Calculated properties

cubic perovskite rubidium tantalate was studied in MACE-MPA-0 (machine-learned potential), where its formation energy per atom equals -2.71 eV/atom.

Within MACE-MPA-0 (machine-learned potential), LiNbO3 in Cmcm is found to have a formation energy per atom of -2.53 eV/atom. Measurements on LiNbO3 (R3c) find a formation enthalpy of -1338 kJ/mol.

In2GaAlO6 in #146 was studied in DFT-LDA (remark: doubtful: it includes the strain energy of another functional's geometry), where its formation energy per atom equals -2.32 eV/atom.

Within revTPSS, BaPbTi2O6 in #107 is found to have a formation energy per atom of -2.76 eV/atom.